When tetragonal Ti5Pt4Au [P4/mmm, no. 123] is calculated with PET-OMat-S (machine-learned potential), the bulk modulus is 172 GPa.
We ran r2SCAN+D3(BJ) on monoclinic C6H9GaF3NO [P21/c, no. 14] and found that its bulk modulus is 15 GPa.
We ran PET-OMat-S (machine-learned potential) on orthorhombic AgCu2PTe4 [Ama2, no. 40] and found that its bulk modulus is 46 GPa.
We ran optB88-vdW on trigonal Sn3Se2Te [P-3m1, no. 164] and found that its bulk modulus is 46 GPa.
We ran PET-OMat-S (machine-learned potential) on Co6PdRu [Pmm2] and found that its bulk modulus is 185 GPa.
When trigonal SrNiSeO6 [P312, no. 149] (constrained to the SrNiTeO6 lattice) is calculated with DFT (PBEsol), the bulk modulus is 80 GPa.
When tetragonal Ni3Ga [I4/mmm, no. 139] is calculated with DFT (PBEsol), the bulk modulus is 208 GPa.
We ran PET-MAD-S 1.6 (machine-learned potential) on tetragonal Ti3Ru2Ir [I4/mmm, no. 139] (I4/mmm atomic arrangement with 67% mixed pairs) and found that its bulk modulus is 165 GPa.
When tetragonal Pd5PbGe [P4/mmm, no. 123] is calculated with DFT (r2SCAN), the bulk modulus is 150 GPa.
We ran PET-OMAD-S (machine-learned potential) on orthorhombic BeCdZnSe3 [Imm2, no. 44] and found that its bulk modulus is 62 GPa.
We ran DFT (PBEsol) on AgIn2BiSe2 [I-4m2] and found that its bulk modulus is 46 GPa.
When tetragonal Fe5Co3 [I4/mmm, no. 139] is calculated with EAM (force field), the bulk modulus is 184 GPa.
When trigonal Fe6N [P-31m, no. 162] is calculated with SevenNet-l3i5 (machine-learned potential), the bulk modulus is 180 GPa.
When Cs2N3Br [P4/mbm] is calculated with DFT (PBEsol), the bulk modulus is 16 GPa.
We ran PET-OMat-S (machine-learned potential) on TiNi2Al5 [I4/mmm] and found that its bulk modulus is 124 GPa.
When orthorhombic MgGa2SnN4 [Pmm2, no. 25] is calculated with SevenNet-l3i5 (machine-learned potential), the bulk modulus is 141 GPa.